## CdSc3B4O12 (space group R32, no. 155)
r2SCAN meta-GGA results
magnetic moment: 0.05 μB per atom

## AgRh4Sr2Sb3 (space group P-4m2, no. 115)
r2SCAN meta-GGA results
interband ε2 at 0.5 eV: 58
interband ε2 at 0.75 eV: 34
interband ε2 at 1 eV: 33
interband ε2 at 1.25 eV: 25
interband ε2 at 1.5 eV: 16
interband ε2 at 2 eV: 14

## ScInS2 (space group R-3m)
HSE06 hybrid DFT results
calculated Eg^dir: 2.18 eV
calculated Eg (with SOC): 0.82 eV

## UCoI6 (space group P-1, no. 2)
r2SCAN+U+rVV10 results
formation energy from the elements: -0.75 eV atom⁻¹